First-principles data

r²SCAN predicts that VWN<sub>2</sub> (space group Pmn2<sub>1</sub>, no. 31) (+4.5% (001) biaxial strain) has a lattice parameter along the a axis of 3.201 Å, a b-axis lattice constant of 5.571 Å, a c of 5.284 Å, a calculated density of 9.263 g/cm^3, a mean NN distance of 1.946 Å and a shortest V–neighbor distance in the first coordination shell of 1.920 Å.
r²SCAN gives Ga<sub>6</sub>SbBi<sub>5</sub> (space group Pmm2, no. 25) (ε_[100] = +2.4%, uniaxial) a lattice parameter along the a axis of 4.574 Å, a b-axis lattice constant of 13.44 Å, a c of 6.219 Å, a calculated density of 6.886 g/cm^3, a mean NN distance of 2.727 Å and a shortest Bi–neighbor distance in the first coordination shell of 2.744 Å.
r²SCAN gives rock-salt GeSe (space group Fm-3m, no. 225) (under 1 GPa pressure) a lattice parameter along the a axis of 5.587 Å, a calculated density of 5.775 g/cm^3, a mean NN distance of 2.793 Å, a shortest Se–neighbor distance in the first coordination shell of 2.793 Å, a longest Se–neighbour distance in the first coordination sphere of 2.793 Å and a volumetric change of -1.591 %. As measured, GeSe (Pnma) at ambient pressure has a density of 5.6 g/cm³. As measured, GeSe (high-temperature cubic B1, Fm-3m) at ambient pressure has a = 5.73 Å.
PBE predicts that MgCdZn<sub>2</sub>Te<sub>4</sub> (space group Cm, no. 8) (+0.75% (001) biaxial strain) has a lattice parameter along the a axis of 15.02 Å, a b-axis lattice constant of 4.528 Å, a c of 7.788 Å, a calculated density of 4.956 g/cm^3, a mean NN distance of 2.723 Å and a shortest Te–neighbor distance in the first coordination shell of 2.683 Å.
PBEsol gives Ba2YTaO6 (space group P4/mmm) (-1% uniaxial strain along [110]) a lattice parameter along the a axis of 5.936 Å, a c of 4.221 Å, a calculated density of 7.153 g/cm^3, a mean NN distance of 2.205 Å, a shortest Y–neighbor distance in the first coordination shell of 2.110 Å and a longest Y–neighbour distance in the first coordination sphere of 2.256 Å.
PBE gives Ba3Co4Pt4 (space group Cmcm) a lattice parameter along the a axis of 10.47 Å, a b-axis lattice constant of 7.863 Å and a c of 11.76 Å.
PBE+D3(BJ) gives NbPBr (space group P-6m2, no. 187) (-0.75% (0001) biaxial strain) a lattice parameter along the a axis of 3.238 Å, a c of 12.62 Å, a calculated density of 5.907 g/cm^3, a mean NN distance of 2.581 Å, a shortest P–neighbor distance in the first coordination shell of 2.514 Å and a longest P–neighbour distance in the first coordination sphere of 2.514 Å.
PBE predicts that Sr3HfRuO7 (space group I4mm) has a lattice parameter along the a axis of 4.052 Å, a c of 20.80 Å, a calculated density of 6.363 g/cm^3, a mean NN distance of 2.160 Å, a shortest Sr–neighbor distance in the first coordination shell of 2.422 Å and a longest Sr–neighbour distance in the first coordination sphere of 2.930 Å.